Computed values

## CSi9 [I-4]
PET-OMAD-S (machine-learned potential) results
G_VRH: 65.31 GPa
VRH-averaged elastic modulus E: 162.2 GPa
single-crystal elastic constant C11: 176.8 GPa
single-crystal elastic constant C12: 63.73 GPa
single-crystal elastic constant C13: 71.84 GPa
single-crystal elastic constant C33: 173.9 GPa

## Sc3Pb [P6_3/mmc]
HSE06 results
G_VRH: 34.14 GPa
VRH-averaged elastic modulus E: 87.59 GPa
single-crystal elastic constant C11: 99.42 GPa
single-crystal elastic constant C12: 52.64 GPa
single-crystal elastic constant C13: 46.60 GPa
single-crystal elastic constant C33: 115.4 GPa